First-principles data

formula  space group  system  functional  remark  result
Pt4PdZn5  P4/mmm  (110) surface, 8.0 Å film  DFT (LDA)  doubtful: it includes the strain energy of another functional's geometry  surface energy per unit area 2.2 J/m²
alpha-Bi2Se3  -  Hf substitutional on Bi, substitution level 1/14  r²SCAN+rVV10  -  length of lattice vector a 4.165 Å; lattice parameter c 28.82 Å; mean dopant-site bond length (CN = 6) 2.706 Å; change in cell volume per atom -0.599 %